Simulation summary

Compound  Space group  System  Method  Remark  Result  observed
Si$_2$CGe  #8  (010) slab, 6.9 Å thick  LDA  -  ionisation energy 5.06 eV  -
Ga$_4$P$_3$N  #215  -  LDA  doubtful  D(E) averaged from about 0.4 eV below to about 0.4 eV above E$_F$ 0.042 states/eV per atom  -
Al4C2Si  R-3m  (11-20) surface, 5.3 Å film  vdW-DF-cx  -  D(E) averaged from about 0.2 eV below to about 0.2 eV above E$_F$ 0.102 states/eV per atom  -
Al$_2$PAs  #156  (11$\bar{2}$0) slab, 7.9 Å thick  r²SCAN+D3(BJ)  -  theoretical lowest direct bandgap 2.132 eV  -
SnZr$_2$Hf$_2$S$_{10}$  #164  Zr$_{Hf}$ (q = 0), supercell of 45 atoms  r2SCAN  -  theoretical ε(lowest unoccupied) − ε(highest occupied) 1.059 eV  -
Zn$_4$S$_3$Te  #156  (11$\bar{2}$0) slab, 3.9 Å thick  RPBE  doubtful: it includes the strain energy of another functional's geometry  γ$_{surf}$ 0.16 J/m²  -
Bi$_2$GaIn  -  (001) thin film, roughly 15 angstroms thick  LDA  doubtful  D(E) averaged from about 0.2 eV below to about 0.2 eV above E$_F$ 0.364 states/eV per atom  -
cobalt(II) selenide (CoSe)  #129  atomically thin sheet, 4-layer slab  PBE+D3(BJ)  -  energy of cleavage 0.73 J/m²  -
CuBa  #194  -  PBE  -  unit-cell parameter a 4.494 Å; unit cell dimension c 16.65 Å; ρ$_{calc}$ 4.581 g/cc; mean nearest-neighbour distance 2.965 Å; smallest interatomic separation 2.595 Å  a = 4.499, c = 16.25 Å
Ag2CuAl3  P3m1  -  LDA  -  D(E) averaged from about 0.4 eV below to about 0.4 eV above E$_F$ 0.316 states/eV per atom  -
PtSnS$_2$Se$_2$  #156  Sn$_{Se}$ (q = 0) (next to 3 Pt), 24-atom supercell, referenced to the pure elements  LDA  doubtful: it includes the strain energy of another functional's geometry  energy of formation 0.84 eV  -
InAuSeTe  #160  (11$\bar{2}$0) slab, 9.1 Å thick  PBE  -  ionisation energy 5.20 eV  -
ZnCdS$_2$  #156  Ag$_{Cd}$, sublattice concentration 1/9  PBEsol+D3  -  theoretical max. energy gap near E$_F$ 1.129 eV; theoretical ε(lowest unoccupied) − ε(highest occupied) 0.000 eV  -
Al$_2$Ga$_2$Se$_5$S  #8  -  PET-OMAD-S (machine-learned potential)  -  bulk modulus B$_0$ 52 GPa  -
BaSi$_6$N$_8$O  #8  Al$_{Si}$ (next to 3 N and 1 O), sublattice concentration 1/12  LDA  doubtful  net spin magnetic moment per cell 0.208 μB; maximum atom-resolved spin moment 0.014 μB  -
LiNbO3-type ZnSnO3  R3c  -  r2SCAN  -  theoretical max. energy gap near E$_F$ 1.999 eV; theoretical ε(lowest unoccupied) − ε(highest occupied) 1.999 eV  band gap 3.4 eV
ZnHgCdS$_3$  #156  (11$\bar{2}$0) slab, 6.1 Å thick  LDA  -  electron affinity 4.53 eV  -
HZO (HfZrO$_4$)  #4  (100) slab, 5.0 Å thick  HSE06@PBE  -  theoretical E$_{gap}$ 5.14 eV  -
bcc tantalum  -  (110) slab, 13.9 Å thick  PBE  -  D(E) averaged from about 0.2 eV below to about 0.2 eV above E$_F$ 1.241 states/eV per atom  -
trigonal Te  P3121  Bi substituting for Te, 1 in 27  PBEsol  doubtful  substitution energy -0.23 eV  -
ReSTe  #160  -  PBE+D3(BJ)  -  D(E) averaged from about 0.2 eV below to about 0.2 eV above E$_F$ 0.810 states/eV per atom; mean carrier speed at the Fermi energy 2.920 10⁵ m/s  -
Al$_3$Pt$_2$  #164  V$_{Al}$ (q = 0) (6-fold site), supercell of 30 atoms  r2SCAN  doubtful  D(E) averaged from about 0.4 eV below to about 0.4 eV above E$_F$ 0.212 states/eV per atom  -
HfSSe  #11  atomically thin sheet, 2-layer slab  r²SCAN+D3(BJ)  -  mean nearest-neighbour distance 2.573 Å; thickness excluding van der Waals radii 9.288 Å; average interlayer spacing 6.123 Å  -
HfZr2N3  P-3m1  (10-10) surface, 8.3 Å film  PBEsol  -  γ$_{surf}$ 2.85 J/m²  -